Simulation summary

the reaction Mo(CH3C(O)CHC(CH2)O)* → Mo* + CH3C(O)CHC(CH2)O* on Mo(111) was studied in r²SCAN+rVV10//rev-vdW-DF2 (remark: this method puts whole depositions too far uphill), where its surface reaction energy ΔE, each adsorbate in its own cell equals 0.16 eV.
Within RPBE//rev-vdW-DF2, CH3C(C)CHC(CH3)CH2O* → CH3C(C)CHC(CH3)CHO* + H* on Ru(0001) (remark: not checked against measurements) is found to have a surface reaction energy ΔE, each adsorbate in its own cell of -0.29 eV.